compound & space group & functional & theoretical energy gap [eV] \\
\hline
triclinic AuPb$_2$I$_7$ & P-1 & r2SCAN+rVV10 & 0.98 \\